First-principles data

## BaRh2Ge2 (space group I4/mmm), r2SCAN structure
r²SCAN results
vF (Fermi-surface average): 6.34 ×10⁵ m/s

## the gas-phase reaction Al(EtCp)(CH3)2 → AlH(CH3)2 + cyclo[C(CHCH3)CHCHCHCH]
r²SCAN+rVV10//PBE0-D3(BJ) results
remark: the same calculation in ωB97M-V missed its lab check
reaction enthalpy ΔrH at T = 298 K: 183.0 kJ mol⁻¹

## Mo(CH2CHCH)(ads) → Mo(ads) + CH2CHCH(ads) on Mo(110)
RPBE//rev-vdW-DF2 results
remark: this method puts whole depositions too far uphill
reaction energy at infinite separation of the adsorbed species: -0.30 eV

## fluorine interstitial (F_i) in amorphous InGaZnO4, fluoride site at q = -1, F–In bond lengths 2.08 and 2.15 Å, Fermi level at the CBM, referenced to ½F2
r²SCAN results
remark: a learned potential made the glass; not checked against measurements; one site in one model
E_form, charge state -1: -2.89 eV

## gaseous VF5⁻, doublet, anion of: vanadium pentafluoride
ωB97X-D3(BJ) results
distance from the V centre to the nearest ligand F atom: 1.753 Å
longest V–F distance from the central atom to a ligand: 1.838 Å
narrowest F–V–F angle: 89 degrees
maximum F-V-F angle: 179 degrees

## an isolated pair of neutral F and Ge atoms, lowest electronic state found, spin-unrestricted
scalar-relativistic r²SCAN results
number of spin-up minus spin-down electrons with the atoms 0.15 Å apart: 3
number of spin-up minus spin-down electrons with the atoms 0.2 Å apart: 1
number of spin-up minus spin-down electrons with the atoms 0.25 Å apart: 1
number of spin-up minus spin-down electrons with the atoms 0.3 Å apart: 1
number of spin-up minus spin-down electrons with the atoms 0.35 Å apart: 1
number of spin-up minus spin-down electrons with the atoms 0.4 Å apart: 1

## bare (010) surface of NiSi (space group Pnma, b < a and b < c), Si atom (bonded to 3 Cl and Si; one of 2 alike) of intact adsorbed Si2Cl6, 0.89 nm⁻² coverage
r²SCAN+rVV10 results
remark: the thin slab distorts; the surface is metastable, as it has a lower form; at best metastable, as a reacted form is lower
shortest Si–Cl bond: 2.03 Å
longest Si–Cl bond: 2.05 Å
Si-Si bond distance: 2.36 Å
height h above the top non-H atom of the adsorbate-free slab: 3.9 Å

## an O vacancy in amorphous In-Ga oxide (In:Ga = 1:1), mean over 6 sites with 3 In + 1 Ga around the O site, Fermi level at the conduction band minimum, against ½O2
HSE results
remark: a learned potential made the glass; not checked against measurements
E_form, charge state +2: 3.15 eV